Computed values

With transition-state theory on r2SCAN+rVV10, we obtain for the etch step (*O)2SiF2 + FNO(g) → (*O)SiF3 + *ONO (FNO breaking the Si-O back bond; once the site has reacted with 1 HF) on SiO2 (amorphous, OH surface density 4.1/nm²) (Si center, neighbors before reaction F (1.57 Å), F (1.58 Å), O (1.60 Å) and O (1.61 Å), scission of the 1.61 Å bond, 1.45 nm² cell) (remark: this method missed its lab check on barriers; a lower path may exist; one patch of a glass that a learned potential made; one site of one small amorphous model; the surface is metastable, as it has a lower form) a log₁₀ of the barrier-crossing rate (s⁻¹ per free site) from the gas phase at 25 °C and 1 Torr of 1.9, a log₁₀ of the barrier-crossing rate (s⁻¹ per free site) from the gas phase at 250 °C and 1 Torr of 1.7, a log₁₀ of the barrier-crossing rate (s⁻¹ per free site) from the gas phase at 600 °C and 1 Torr of 1.7, a log₁₀ of the surface reaction rate constant k (s⁻¹) from the adsorbed state at 25 °C of 4.3, a log₁₀ of the surface reaction rate constant k (s⁻¹) from the adsorbed state at 250 °C of 7.3 and a log₁₀ of the surface reaction rate constant k (s⁻¹) from the adsorbed state at 600 °C of 9.0.
With transition-state theory on rev-vdW-DF2//r2SCAN+rVV10, we obtain for the etch step (*Si)2(*SiBr)SiBr + H2O(g) → (*Si)2SiBr(OH) + *SiHBr (H2O breaking the Si-Si dimer bond) on bromine-passivated Si(100)-2×1 surface with one bromine atom on each dimer atom (computational cell spanning 1.18 nm² in the surface plane) (remark: r2SCAN+rVV10 missed its lab check on barriers) a log₁₀ of the barrier-crossing rate (s⁻¹ per free site) from the gas phase at 25 °C and 1 Torr of -21.9, a log₁₀ of the barrier-crossing rate (s⁻¹ per free site) from the gas phase at 250 °C and 1 Torr of -11.6, a log₁₀ of the barrier-crossing rate (s⁻¹ per free site) from the gas phase at 600 °C and 1 Torr of -6.0 and a log₁₀ of the surface reaction rate constant k (s⁻¹) from the adsorbed state at 25 °C of -16.4.